First-principles data

B2GP-PLYP-D3(BJ)//ωB97X-D3(BJ) gives the gas-phase ion-pair formation e⁻ + Hf(NMe2)3(SMe) → Hf(NMe2)2(SMe)⁺ + NMe2⁻ + e⁻ (remark: not checked against measurements) a thermodynamic energy threshold E$_{thr}$ at 0 K of 9.34 eV.